Simulation summary

| formula | symmetry | case | method | result |
|---|---|---|---|---|
| WTiSi3C5 | P3m1, #156 | neutral silicon vacancy (V(Si)) (site 3 of 3), 40-atom cell | r²SCAN | density of states within about 0.4 eV of the Fermi level 0.268 states/eV per atom |
| Ga4N3As | Pm, #6 | neutral gallium on the arsenic site (Ga(As)), 32-atom cell | GGA-PBEsol | density of states within about 0.4 eV of the Fermi level 0.082 states/eV per atom |
| AgCu4Al3 | Pmma, #51 | lead replacing silver (Pb(Ag)), 1 in 4 | r²SCAN+SOC | density of states within about 0.4 eV of the Fermi level 0.222 states/eV per atom |
| Pt5NiAs | Pmmm, #47 | phosphorus replacing arsenic (P(As)), 1 in 4 | GGA-PBEsol | density of states within about 0.4 eV of the Fermi level 1.082 states/eV per atom; net spin moment of the cell 0.000 μB; largest spin moment on one atom 0.755 μB |